Calculated properties

Compound, System, Method, Remark, "Neodymium segregation energy relative to the mid-slab position, negative values favorable [eV per Nd]"
free-standing (101) slab of tetragonal (P42/nmc) ZrO2 with 6 cation layers, "indexed to lattice parameters 3.6, 3.6 and 5.2 Å, clean slab, each 45 Å² surface cell containing 1 O vacancy and 2 Nd on second-cation-layer Zr sites", LDA on r²SCAN+rVV10 geometries, the same calculation in r2SCAN+rVV10 missed its lab check; the doped film is only metastable with the dopants in the middle; includes a rearrangement of a face with the dopants in the middle, -0.407